formula  symmetry  method  net spin moment [μ_B/atom]
Sr₆YCr(BO₃)₆  R-3, no. 148  r2SCAN+U  0.09
RbIrIO₆  P312, no. 149  r²SCAN  0.11
RbBe₂NpCl₈  R-3, no. 148  r2SCAN+rVV10  0.33
C₁₂H₁₆Cl₂MnN₂O₃  P-1, no. 2  r2SCAN+rVV10  0.00
CsTl2VBr8  P2/m  r2SCAN+rVV10  0.00
TaNb6V  Cmmm  r²SCAN  0.00
Cs2Sr2NpO6  C2/m  r2SCAN+U  0.09
Sr₂MgNpS₅  Cmc2₁, no. 36  r²SCAN  0.00
Y₂FeRh₂Ir₂B₄  Fmmm, no. 69  r²SCAN  0.00
CsTcP  P4/nmm, no. 129  r2SCAN+rVV10  0.08
TaMn₃Pt₁₂  P4/mmm, no. 123  r²SCAN  0.89
MnNi₅  P-62m, no. 189  r²SCAN  1.16